DFT results

Cl loss from WOCl4* to give WOCl3* and Cl* on the Si-terminated (112) facet of tetragonal-phase WSi2 already carrying 18.5 W adatoms per nm², cell cross-section 1.24 nm^2 | rev-vdW-DF2 (remark: this method missed its lab check on clean surfaces' barriers; an adsorbed state may be short-lived; it may split as it lands; the layer is metastable; further bonds break past the saddle) | activation energy from the adsorbed reactant: 0.12 eV
cyclo[CH(SiI)CHCHCHCH]* → cyclo[CH(Si)CHCHCHCH]* + I* on the Si/Ti-terminated C54-TiSi2(131) surface (axes a < b < c) | RPBE//rev-vdW-DF2 | activation energy from the adsorbed reactant: 0.36 eV
decomposition of surface-bound Si3H8 to surface-bound SiH3SiH2SiH2 and H on Si-terminated IrSi(011) (b < a < c) bearing an Si precoverage of 7.6 per nm², cell cross-section 1.57 nm^2 | rev-vdW-DF2 (remark: this method missed its lab check on clean surfaces' barriers) | activation energy from the adsorbed reactant: 0.45 eV | reverse barrier height, E_b,rev, from products at infinite separation on the surface: 1.44 eV | TS energy vs. gas-phase reactant: -0.15 eV
reaction SiH3N(CH3)2* → N(CH3)2* + SiH3* on Si-terminated PtSi(011) (axes b < a < c) precovered with 15.8 Si per nm², cell cross-section 1.58 nm^2 | optB88-vdW//rev-vdW-DF2 (remark: the same calculation in rev-vdW-DF2 missed its lab check on clean surfaces' barriers; the surface itself rearranges; the search may have missed a lower arrangement of the layer; DFT didn't follow the whole path) | activation energy from the adsorbed reactant: 0.29 eV | TS energy vs. gas-phase reactant: -0.91 eV | change in transition-state energy from the clean surface, with both energies relative to the gas: 0.00 eV
CH3CH2I(a) → C2H5(a) + I(a) on the Ir(111) surface with a preadsorbed chlorine density of 7.8 atoms/nm², cell cross-section 1.03 nm^2 | r2SCAN+rVV10//rev-vdW-DF2 (remark: the same calculation in rev-vdW-DF2 missed its lab check on clean surfaces' barriers; the barrier may be too high, as the path starts above the reactants' lowest state; the layer rearranges into a higher form than its reference, and a lower one may exist; the search may have missed a lower arrangement of the layer; a lower path, on which other bonds change too, may exist) | activation energy from the adsorbed reactant: 1.87 eV | TS energy vs. gas-phase reactant: 1.27 eV | change in transition-state energy from the clean surface, with both energies relative to the gas: 2.47 eV
dissociation of adsorbed CH3CH into CH3C* and H* on Al-terminated NiAl(100) | optB88-vdW//rev-vdW-DF2 (remark: the same calculation in rev-vdW-DF2 missed its lab check) | activation energy from the adsorbed reactant: 1.42 eV
Al(C2H5)I(ads) → AlI(ads) + C2H5(ads) on η2-phase CuAl(001), Al/Cu-terminated, Miller indices referred to axes b < c < a | RPBE//rev-vdW-DF2 | activation energy from the adsorbed reactant: 0.74 eV
CH3OH* → CH2OH* + H* step on the (10-15) facet of Ru precovered with 0.6 p-cymene per nm², 1.69 nm² cell, cymene: p-cymene | r2SCAN+rVV10//rev-vdW-DF2 (remark: the same calculation in rev-vdW-DF2 missed its lab check on clean surfaces' barriers; the search may have missed a lower arrangement of the layer) | activation energy from the adsorbed reactant: 0.32 eV | reverse barrier height, E_b,rev, from products at infinite separation on the surface: 1.04 eV
reaction O2* → 2 O* on Si-terminated HfSi(210) (axes b < c < a) | RPBE//rev-vdW-DF2 (remark: it probably has a faster way to split; the saddle is mainly another motion than the bond's breaking) | activation energy from the adsorbed reactant: 0.05 eV | TS energy vs. gas-phase reactant: -2.01 eV
dissociation of adsorbed SiFI2 into adsorbed SiFI and I on the Si/Ti-terminated Ti5Si3(0001) surface | optB88-vdW//rev-vdW-DF2 (remark: the same calculation in rev-vdW-DF2 missed its lab check; the program warned about an electronic state; the barrier may be far too high, as the path may not begin at the reactant's lowest pose) | activation energy from the adsorbed reactant: 0.68 eV
the reaction Al(C2H5)F* → AlF* + C2H5* on Al-terminated Ni2Al3(10-11) | optB88-vdW//rev-vdW-DF2 (remark: the same calculation in rev-vdW-DF2 missed its lab check; the barrier may be too low, as DFT didn't follow the whole path) | activation energy from the adsorbed reactant: 0.41 eV
the reaction SiI2N(CH3)2* → N(CH3)2* + SiI2* on Mo/Si-terminated tetragonal MoSi2(110) | rev-vdW-DF2 (remark: this method missed its lab check; an adsorbate has partly split; the barrier may be far too high, as the path may not begin at the reactant's lowest pose) | activation energy from the adsorbed reactant: 1.23 eV
reaction Zr(MeCp)2* → Zr(cyclo[C(CH2)CHCHCHCH])(MeCp)* + H* on Al-terminated D023-ZrAl3(110) | optB88-vdW//rev-vdW-DF2 (remark: the same calculation in rev-vdW-DF2 missed its lab check) | activation energy from the adsorbed reactant: 1.28 eV
elementary step *BCl → *B + *Cl on Rh(100) | rev-vdW-DF2 (remark: this method missed its lab check; the saddle has no imaginary mode on a rigid slab) | activation energy from the adsorbed reactant: 0.25 eV
reaction Ti(NH3)CpCl* → TiCpCl* + NH3* on N/Ti-terminated TiN(100) | RPBE//rev-vdW-DF2 | activation energy from the adsorbed reactant: 0.05 eV
reaction AlH(N(CH3)2)* → AlH* + N(CH3)2* on Al/Cu-terminated θ-CuAl2(101) | rev-vdW-DF2 (remark: this method missed its lab check) | activation energy from the adsorbed reactant: 0.95 eV
the reaction SiHCl3* → SiHCl2* + Cl* on Ru/Si-terminated CsCl-type RuSi(110) precovered with 2.1 tmm per nm², 0.97 nm² cell, tmm: trimethylenemethane | r2SCAN+rVV10//rev-vdW-DF2 (remark: the same calculation in rev-vdW-DF2 missed its lab check on clean surfaces' barriers; it may split as it lands) | activation energy from the adsorbed reactant: 0.64 eV
reaction AlH3(N(CH3)3)* → AlH2(N(CH3)3)* + H* on Al/Ir-terminated IrAl(110) precovered with 6.8 Cl per nm², cell cross-section 1.02 nm^2 | optB88-vdW//rev-vdW-DF2 (remark: the same calculation in rev-vdW-DF2 missed its lab check on clean surfaces' barriers; it may split as it lands; the saddle has no imaginary mode on a rigid slab) | activation energy from the adsorbed reactant: 0.08 eV
the reaction Si3H8* → SiH3SiHSiH3* + H* on Si-terminated Mo3Si(110) precovered with 8.9 Cl per nm², 1.35 nm² cell | RPBE//rev-vdW-DF2 (remark: the saddle has no imaginary mode on a rigid slab; the layer rearranges into a higher form than its reference, and a lower one may exist; the barrier may be too low, as DFT didn't follow the whole path; the saddle is mainly another motion than the bond's breaking; the reactant is unbound in this method, so this means little) | activation energy from the adsorbed reactant: 3.74 eV
reaction Ni(iPr-dad)2* → Ni(CH3CH(CH3)NCHCHNC(CH3)CH3)(iPr-dad)* + H* on Ni/Si-terminated NiSi(111) precovered with 7.8 Ni per nm², 1.54 nm² cell, iPr-dad: 1,4-diisopropyl-1,4-diazabutadiene | r2SCAN+rVV10//rev-vdW-DF2 (remark: the same calculation in rev-vdW-DF2 missed its lab check on clean surfaces' barriers; the barrier may be too high, as the path starts above the reactants' lowest state) | activation energy from the adsorbed reactant: 1.20 eV | TS energy vs. gas-phase reactant: -2.24 eV
dissociation of adsorbed SiCl2I2 into adsorbed SiCl2I and I on the Co/Si-terminated CoSi2(110) surface | RPBE//rev-vdW-DF2 | activation energy from the adsorbed reactant: 0.39 eV | TS energy vs. gas-phase reactant: 0.47 eV
the reaction (CH3)3CNH2* → (CH3)3CNH* + H* on Hf/N-terminated HfN(100) | RPBE//rev-vdW-DF2 (remark: the barrier may be too low, as DFT didn't follow the whole path) | activation energy from the adsorbed reactant: 1.08 eV | TS energy vs. gas-phase reactant: 0.79 eV
Ta(N(CH3)2)4(NH3)* → Ta(N(CH3)2)3(NH3)* + N(CH3)2* over N-terminated ε-TaN(10-11) | rev-vdW-DF2 (remark: this method missed its lab check) | activation energy from the adsorbed reactant: 0.35 eV
reaction Ru(acac)2(CO)2* → Ru(acac)2(CO)* + CO* on Al-terminated RuAl(100) precovered with 22.3 Ru per nm², 1.61 nm² cell, acac: acetylacetonate | rev-vdW-DF2 (remark: this method missed its lab check on clean surfaces' barriers; the program warned about an electronic state; the search may have missed a lower arrangement of the layer) | activation energy from the adsorbed reactant: 1.23 eV | TS energy vs. gas-phase reactant: -3.95 eV